Ca2LaNbO6 (R3) was studied in r²SCAN, where its magnetic moment per atom equals 0.00 Bohr magnetons per atom. Within r²SCAN, Zr2PbC (P63/mmc) is found to have a magnetic moment per atom of 0.00 Bohr magnetons per atom.